* the aqueous equilibrium [TeO(OH)2(H2O)] ⇌ [TeO2(OH)]⁻ + H2O + H⁺: ωB97M-V/C-PCM//B3LYP-D4 with no outer waters and a literature proton hydration energy (remark: the same calculation in ωB97M-V/SMD missed its lab check) acidity constant pK_a at 25 °C 8.5
* aqueous-phase reaction C5H2F6O2 = C5HF6O2⁻ + H⁺, ligand, in any protonation state: hexafluoroacetylacetonate: ωB97M-V/C-PCM//B3LYP-D4 with no outer waters and a literature proton hydration energy (remark: the same calculation in ωB97M-V/SMD missed its lab check) acidity constant pK_a at 25 °C 0.1
* [Co(C2H7NO)(H2O)4]²⁺(aq) ⇌ [Co(C2H7NO)(OH)(H2O)3]⁺(aq) + H⁺(aq), ligand, in any protonation state: ethanolamine: PBE0-D3(BJ)/SMD//B3LYP-D4 with no outer waters and a literature proton hydration energy (remark: the same calculation in ωB97M-V/SMD missed its lab check; the method's mean absolute error on like measurements is 4.1 log units) acidity constant pK_a at 25 °C 11.2
* aqueous-phase H⁺ dissociation step from C4H5O6⁻ to C4H4O6²⁻, ligand, in any protonation state: L-tartrate: PBE0-D3(BJ)/SMD//B3LYP-D4 with no outer waters and a literature proton hydration energy (remark: the same calculation in ωB97M-V/SMD missed its lab check; the method's mean absolute error on like measurements is 3.8 log units) acidity constant pK_a at 25 °C 6.3
* [Hf(HPO4)(OH)2(H2O)3] = [Hf(HPO4)(OH)3(H2O)2]⁻ + H⁺ in aqueous solution, ligand, in any protonation state: phosphate: PBE0-D3(BJ)/SMD//B3LYP-D4 with 12 explicit outer waters (remark: the same calculation in ωB97M-V/SMD missed its lab check; the method's mean absolute error on like measurements is 2.2 log units) acidity constant pK_a at 25 °C 1.0
* aqueous-phase reaction C6H6O = C6H5O⁻ + H⁺, ligand, in any protonation state: phenolate: DLPNO-CCSD(T)/CBS//B3LYP-D4 plus ωB97M-V/SMD solvation with no outer waters and a literature proton hydration energy (remark: the same calculation in ωB97M-V/SMD missed its lab check; the method's mean absolute error on like measurements is 3.2 log units) acidity constant pK_a at 25 °C 16.5
* reaction [Bi(OH)3] + H2O ⇌ [Bi(OH)4]⁻ + H⁺ in aqueous solution: DLPNO-CCSD(T)/CBS//B3LYP-D4 plus ωB97M-V/SMD solvation with no outer waters and a literature proton hydration energy (remark: the same calculation in ωB97M-V/SMD missed its lab check; the method's mean absolute error on like measurements is 4.4 log units) acidity constant pK_a at 25 °C 19.0
* aqueous equilibrium [Ce(NH3)(H2O)8]³⁺ ⇌ [Ce(NH3)(OH)(H2O)6]²⁺ + H2O + H⁺: ωB97M-V/SMD//B3LYP-D4 with 12 explicit outer waters (remark: this method missed its lab check; the method's mean absolute error on like measurements is 1.6 log units) acidity constant pK_a at 25 °C 10.8, standard reaction free energy ΔG° at 25 °C 61.4 kJ mol⁻¹
* [Pt(OH)2(H2O)2] = [Pt(OH)3(H2O)]⁻ + H⁺ in aqueous solution: ωB97M-V/C-PCM//B3LYP-D4 with no outer waters and a literature proton hydration energy (remark: the same calculation in ωB97M-V/SMD missed its lab check) acidity constant pK_a at 25 °C 9.4
* aqueous equilibrium [SiF(OH)4]⁻ ⇌ [SiO2F(OH)]²⁻ + H2O + H⁺: ωB97M-V/C-PCM//B3LYP-D4 with no outer waters and a literature proton hydration energy (remark: the same calculation in ωB97M-V/SMD missed its lab check) acidity constant pK_a at 25 °C 28.1
* solution-phase equilibrium [AsO(OH)2]⁻ ⇄ [AsO2(OH)]²⁻ + H⁺ (solvent: water): LC-ωPBE-D3(BJ)/SMD//B3LYP-D4 with no outer waters and a literature proton hydration energy (remark: the same calculation in ωB97M-V/SMD missed its lab check; the method's mean absolute error on like measurements is 4.1 log units) acidity constant pK_a at 25 °C 24.7
* solution-phase equilibrium [WO2(C6H4O2)(OH)(H2O)]⁻ ⇄ [WO3(C6H4O2)(H2O)]²⁻ + H⁺ (solvent: water), ligand, in any protonation state: catecholate: r2SCAN-D4/SMD//B3LYP-D4 with 12 explicit outer waters (remark: the same calculation in ωB97M-V/SMD missed its lab check; the method's mean absolute error on like measurements is 2.6 log units) acidity constant pK_a at 25 °C 5.5
* solution-phase equilibrium [NiCl3(H2O)3]⁻ ⇄ [NiCl3(OH)(H2O)2]²⁻ + H⁺ (solvent: water): r2SCAN-D4/SMD//B3LYP-D4 with 12 explicit outer waters (remark: the same calculation in ωB97M-V/SMD missed its lab check; the method's mean absolute error on like measurements is 2.6 log units; a species may have a lower form) acidity constant pK_a at 25 °C 9.9
* [Cu(C6H6O7)(H2O)3] = [Cu(C6H5O7)(H2O)3]⁻ + H⁺ in aqueous solution, ligand, in any protonation state: citrate: ωB97M-V/SMD//B3LYP-D4 with no outer waters and a literature proton hydration energy (remark: this method missed its lab check; the method's mean absolute error on like measurements is 4.1 log units) acidity constant pK_a at 25 °C 3.5, standard reaction free energy ΔG° at 25 °C 20.2 kJ mol⁻¹
* the aqueous equilibrium C2H8NO⁺ ⇌ C2H7NO + H⁺, ligand, in any protonation state: ethanolamine: LC-ωPBE-D3(BJ)/SMD//B3LYP-D4 with no outer waters and a literature proton hydration energy (remark: the same calculation in ωB97M-V/SMD missed its lab check; the method's mean absolute error on like measurements is 3.8 log units) acidity constant pK_a at 25 °C 10.5
* [Mo(OH)(H2O)5]²⁺(aq) ⇌ [Mo(OH)2(H2O)4]⁺(aq) + H⁺(aq): ωB97M-V/SMD//B3LYP-D4 with 12 explicit outer waters (remark: this method missed its lab check; the method's mean absolute error on like measurements is 1.6 log units) acidity constant pK_a at 25 °C 5.2, standard reaction free energy ΔG° at 25 °C 29.4 kJ mol⁻¹